DD-PBE0 on HSE06 geometries predicts that Nb on Zr's site next to Si on Zr's site in monoclinic ZrO2 (P21/c) (charge 0, spin 1/2, about C1 symmetry, nucleus: Zr with 7 O at 2.03 to 2.36 Å, 3.5 Å from the atom with the most spin) (remark: hardly checked against measurements for such a metal; the isotropic part lacks core polarization) has an axial hyperfine parameter b of ⁹¹Zr (defined by A∥ = a + 2b) of -0.56 MHz.

transition-state theory on RPBE//r²SCAN+rVV10 predicts that the reaction O-H* + O-Si(OH)3* → (O)2Si(OH)2* + H2O (condensation; following O-H* + SiCl4 → O-SiCl3* + HCl and then O-SiCl3* + H2O → O-SiCl2(OH)* + HCl and then O-SiCl2(OH)* + H2O → O-SiCl(OH)2* + HCl and then O-SiCl(OH)2* + H2O → O-Si(OH)3* + HCl; the grafted Si is bonded to one O of the surface) on amorphous SiO2 with 4.1 OH per nm² (1.45 nm² cell) (remark: not checked against measurements; one patch of a glass that a learned potential made; this method's largest rise lies between other states) has a lg(k/s⁻¹) for passage through the transition state at 100 °C of -4.0, a lg(k/s⁻¹) for passage through the transition state at 200 °C of -0.7, a lg(k/s⁻¹) for passage through the transition state at 300 °C of 1.4 and a lg(k/s⁻¹) for passage through the transition state at 400 °C of 3.0.

ωB97X-D3(BJ) gives the gas-phase ligand exchange Ta(CH3)3Cl2 + Ga(CH3)3 → Ta(CH3)4Cl + Ga(CH3)2Cl a d(Ta–C) of the new bond in the first product of 2.15 Å, a Mayer bond order (MBO) of the newly formed Ta–C bond in the first product of 1.10, a q_Ta (Hirshfeld, product 1) of 0.72 e, a r(Ga–Cl) for the bond formed in the second product of 2.17 Å, a Ga–Cl Mayer bond order in the second product (new bond) of 1.04 and a q_Hirshfeld(Ga) in product 2 of 0.53 e.

r²SCAN predicts that an In atom (bonded to 5 O; 3.40 Å from the defect) at interstitial H (charge -1; as H on metal; nearest metals Zn at 1.6 Å, Zn at 1.8 Å, Zn at 2.5 Å, In at 2.9 Å and Zn at 3.3 Å) in amorphous InZnO_x (In/Zn = 1/2) (remark: such values missed their lab check, which had only other elements; a learned potential made the glass; usually not the lowest form at this charge) has a QCC C_Q for In-115 of 115 MHz and a quadrupolar asymmetry of 0.38.

HSE gives Ca on Al's site next to Zr on Al's site in alpha-Al2O3 (R-3c) (charge -1, spin 1/2, about C3 symmetry, nucleus: O with 2 Al at 1.81 to 1.82 Å, 1 Zr at 2.14 Å and 1 Ca at 2.29 Å, 2.14 Å from the atom with the most spin, mean of 3 alike) a ¹⁷O Fermi contact term of -1.34 MHz, an electron–nuclear dipolar coupling constant T for ¹⁷O (A∥ = A_iso + 2T) of -3.00 MHz, an oxygen-17 quadrupole coupling constant (QCC) of -3.51 MHz, a η_EFG of 0.51, a spin density integrated over the atom's Voronoi cell of 0.033 electrons and a p-projected spin magnetization within the atom's PAW sphere of 0.007 electrons.

r²SCAN molecular dynamics predicts that the recoil ejection of F from the surface of hydroxylated monoclinic HfO2(-111) (2.3 terminal and 2.3 bridging OH per nm²) with OH replaced by F at 3.1 per nm² (7.957 eV primary knock-on atom F, 0.81 Å deeper than the outermost atom, 2 F–Hf bonds to the slab, directed along the normal toward vacuum, 1.31 nm² cell, 0 K, one simulation) has an instantaneous E_k of F in the surface-normal direction at 6.11 fs of 7.07 eV, an instantaneous E_k of F in the surface-normal direction at 12.77 fs of 5.69 eV, an instantaneous E_k of F in the surface-normal direction at 18.91 fs of 4.71 eV, an instantaneous E_k of F in the surface-normal direction at 27.07 fs of 3.82 eV, an instantaneous E_k of F in the surface-normal direction at 35.97 fs of 3.19 eV and an instantaneous E_k of F in the surface-normal direction at 44.97 fs of 2.78 eV.

HSE06 on r²SCAN geometries gives an H atom (of a hydroxyl; nearest O at 0.976 and 1.93 Å; its O has Zn at 2.00 Å (which has 4 O), Zn at 2.08 Å (5 O), In at 2.30 Å (6 O)) at interstitial H (charge -1; as a hydroxyl; nearest metals Zn at 2.4 Å, Zn at 2.5 Å, In at 2.7 Å, In at 2.8 Å and In at 3.0 Å) in amorphous InZnO_x (In/Zn = 2/1) (remark: such values missed their lab check, which had only other elements; a learned potential made the glass; metals trap two of the electrons, and in HSE06 such forms are almost never as stable as charge +1; includes a lasting rearrangement of the glass) a ²H quadrupolar coupling constant (C_Q) of 0.261 MHz and a quadrupolar asymmetry of 0.03.

r²SCAN predicts that the point defect Cr_i in ordered AlSb0.125As0.875 (F-43m) (ordered alloy) has a nearest-neighbour Cr–Al distance, charge state +2 of 2.68 Å and a nearest-neighbour Cr–As distance, charge state +1 of 2.54 Å.

PBE0-D3(BJ)/SMD//B3LYP-D4 predicts that the reaction of H3PO4(aq) with the low-k SiOCH model cluster Si(OH)2F-CH3 that cleaves the Si–C bond (extra explicit waters: 3, etchant: 1 M, mechanism: associative) (remark: this method missed its lab check; the change with temperature is unreliable) has a log10 of the Eyring rate constant per bond (s⁻¹) at 80 °C and 1 M etchant of -12.5 and a log10 of the Eyring rate constant per bond (s⁻¹) at 160 °C and 1 M etchant of -9.9.

RPBE//rev-vdW-DF2 gives cleavage of Si2H6* to 2 SiH3* on Si-terminated C54-TiSi2(111) at 1.7 C6H6 nm⁻² precoverage (1.82 nm² surface supercell) (remark: the saddle is mainly another motion than the bond's breaking; further bonds break past the saddle) an activation barrier for the back reaction starting from separately adsorbed products of 0.56 eV and a transition-state level on the energy profile, with the gas-phase reactant as zero of 0.54 eV.

HSE gives the point defect N_O in zircon (ZrSiO4) (charge +3, spin 1, about C1 symmetry, nucleus: N with 1 O at 1.29 Å and 2 Zr at 2.54 to 2.89 Å, part of the defect and with the most spin) (remark: this charge is never the stable one; a lower, rearranged state exists) an isotropic part of the nitrogen-14 hyperfine tensor of 29.7 MHz, an axial part b of the ¹⁴N hyperfine interaction (A∥ = a_iso + 2b) of -21.8 MHz, a ¹⁴N NQCC of 2.41 MHz, a η_EFG of 0.48, a spin density integrated over the atom's Voronoi cell of 1.504 electrons and a s-projected spin magnetization within the atom's PAW sphere of 0.040 electrons.

ωB97M-V//ωB97X-D3(BJ) predicts that an intermediate of the gas-phase reaction Hf(CH3O)(MeCp)2(CH3) + HOSiH2OSiH2OH → Hf(OSiH2OSiH2OH)(CH3O)(MeCp)(CH3) + MeCpH (singlet, whose only reacting bonds are the old H-O and the new H-C; path: direct proton transfer from the second OH; second reactant: a molecular model of a pair of neighbouring silanols; surface modeled: silica; MeCpH: 1-methylcyclopentadiene) (remark: not checked against measurements) has an enthalpy relative to the separated reactants at 298 K of -65.2 kJ/mol.

HSE06-D3(BJ)//r²SCAN+rVV10 predicts that a neutral Pb atom on Si's site in H-covered Si(001)-2×1, strained by +3.0% in its plane (surface cell area 2.51 nm²) (remark: r2SCAN+rVV10 missed its lab check) has an E_seg(9→1), top layer, negative = favourable of 0.07 eV, an energy of the atom in the second layer relative to the ninth layer of -0.22 eV, an E_seg, 9th → 3rd layer, between dimer rows (negative if favorable) of -0.37 eV, a segregation energy to the 3rd atomic layer from the 9th, under a dimer row (negative = energetically favored) of 0.20 eV, a layer-9-to-layer-4 segregation energy, inter-row position, negative values favour segregation of -0.25 eV and a ΔE(9→4) under a dimer row, negative when favorable of 0.22 eV.

r²SCAN predicts that an O atom (bonded to 1 Ga and 3 Zn; 3.34 Å from the defect) at an O vacancy holding two H (charge +2; as one H on metal and a hydroxyl; the missing O was bonded to 2 Ga and 1 Zn; nearest metals Ga at 1.5 Å, Zn at 2.4 Å, Ga at 2.5 Å, Zn at 3.1 Å and Zn at 3.3 Å) in amorphous GaZnO_x (Ga/Zn = 1/1) (remark: not checked against measurements; a learned potential made the glass; without the cell's charged background, about 0.2 eV higher per unit of positive charge; with the core hole its sign may differ) has an initial-state O 1s binding energy relative to the average for oxygen in the defect-free film of 0.41 eV and a ΔE_B(O 1s, initial state) with respect to the same site in the defect-free cell of 0.26 eV.

r²SCAN+rVV10//rev-vdW-DF2 gives the reaction cyclo[CH2CH2CH2CHCH]* → cyclo[CH2CH2CHCHCH]* + H* on Mo/N-terminated β-Mo2N(001) (remark: not checked against measurements) a ΔE_rxn (species adsorbed separately) of -0.42 eV.

TASK predicts that an interfacial N dangling bond backed by three Ga, with F added, in SiO2 on the polar faces of GaN (1.1 Å from the SiO2/N-face GaN(000-1) interface (interface 2), on the GaN side) (remark: one site in one model; a metastable level in HSE06; a lower structure may be missing; the passivant doesn't stay bonded at the defect; the defect moves or rebonds away from this site; the same calculation in HSE06 missed its lab check) has a (0/-1) charge transition level above the VBM of GaN of 1.77 eV and a (-1/-2) charge transition level above the VBM of GaN of 1.77 eV.

BEEF-vdW on rev-vdW-DF2 geometries gives an ordered monolayer of C6H6O (R-OH → RO* + H*, R = phenyl, H* on a surface anion) on anatase-type TiO2 with a clean exposed (101) plane (remark: this kind of calculation missed its lab check) a grafting density giving the lowest per-molecule energy (of 2.58, 3.45 and 5.17) of 3.45 molecules/nm².

RPBE//rev-vdW-DF2 gives splitting of CHC(C)CH(O)CC* into co-products CHC(C)CHO* and C2* on the (100) face of iridium a barrier height from the adsorbed reactant to the transition state of 0.30 eV.

rev-vdW-DF2 gives the reaction Si2Cl6* → 2 SiCl3* on Ni/Si-terminated NiSi(111) precovered with 7.8 Ni per nm² (1.16 nm² surface supercell) (remark: this method missed its lab check on clean surfaces' barriers; the path may rise further; only an estimate, as no saddle converged; the top lies below the separated reactants or products) a transition-state level on the energy profile, with the gas-phase reactant as zero of -1.19 eV.

r²SCAN with HSE06 band edges + a polaron self-interaction correction gives Ba on Hf's site in HfZrO4 (P21) (an ordered alloy) (remark: a charge may not be stable; the host's gap may be too narrow; the carriers probably lie mostly on the host's atoms) a (0/−) acceptor level above the valence band of 1.48 eV, a (0/−) acceptor level below the conduction band of 4.23 eV, a (−/2−) double acceptor level above the valence band of 1.56 eV and a (−/2−) double acceptor level below the conduction band of 4.14 eV.

a mean-field microkinetic model on rev-vdW-DF2 (worse than guessing on published processes) gives thermal ALD of Ni2Al3 on Al-terminated Ni2Al3(10-11) from Ni(tmeda)Cl2, then AlH(CH3)2 (doses: 10 Pa for 2 s then 100 Pa for 10 s, with 5 s purges, tmeda: tetramethylethylenediamine) (remark: this model missed its lab check; the precursor already loosens a ligand as it lands; the model has no sink for the precursor's carbon, so any that stays limits growth; the cycles deposit an excess of the co-reactant's metal, off the film's composition, with solid C favoured; the amount may depend on the film's assumed reach; the co-reactant alone keeps depositing its own metal) a net Al atom uptake per ALD cycle at 400 °C of 2e+06 atoms/nm² and a net Ni atom uptake per ALD cycle at 400 °C of 4.7 atoms/nm².

r²SCAN+rVV10//rev-vdW-DF2 predicts that the reaction Ru(Me-amd)2(CO)2* → Ru(CH3NC(CH3)NCH2)(Me-amd)(CO)2* + H* on Al-terminated RuAl(100) precovered with 13.6 H per nm² (1.61 nm² cell, Me-amd: N,N'-dimethylacetamidinate) (remark: the same calculation in rev-vdW-DF2 missed its lab check on clean surfaces' barriers; it binds differently on the clean surface) has a ΔΔE_TS (covered − clean, each vs. gas phase) of -2.18 eV.

r²SCAN gives an H atom (neighbours Zn at 1.55 Å (which has 2 O), Zn at 1.88 Å (4 O); nearest O at 2.43 and 2.64 Å) at an O vacancy with one H 2.1 Å away (charge -1; as H on metal; the missing O was bonded to 1 Ga and 3 Zn; the metals nearest to the vacant site are Ga at 1.7 Å, Zn at 1.8 Å, Zn at 2.0 Å, Zn at 2.6 Å and Zn at 2.7 Å) in amorphous InGaZnO4 (cooled at 270 K/ps) (remark: such values missed their lab check, which had only other elements; a learned potential made the glass; it may ionize in a larger cell; metals trap two of the electrons, and in HSE06 such forms are almost never as stable as charge +1; includes a lasting rearrangement of the glass) a ²H quadrupolar coupling constant (C_Q) of 0.092 MHz and a quadrupolar asymmetry of 0.02.

PW6B95-D3(BJ)//ωB97X-D3(BJ) gives the gas-phase protolysis Pt(CH3)(NH2)2Cp + NH3 → Pt(NH2)3Cp + CH4 (remark: the same calculation in ωB97M-V missed its lab check on transition metals' reaction enthalpies; a ground state's spin is unsure) a reaction enthalpy ΔH_r (298 K) of 29.4 kJ/mol.